Crystal  Space group  Method  Volume [Å³/atom]
Hf$_{3}$V$_{2}$O$_{8}$  P2/c, no. 13  r²SCAN  11.7
FeTaO$_{4}$  Cm, no. 8  r²SCAN  12.7
MgCdSi  Pnma  r²SCAN  19.9
ScZrFe3Ru  R3m  PBEsol  14.2
AgZn$_{5}$C$_{3}$  P6mm, no. 183  r²SCAN  14.6
Sc$_{3}$N  R3m, no. 160  r²SCAN  18.0
CdFe$_{2}$Te$_{4}$  P2$_{1}$, no. 4  r²SCAN  32.1
Sc$_{3}$RhB$_{2}$  Pbcm, no. 57  r²SCAN  15.0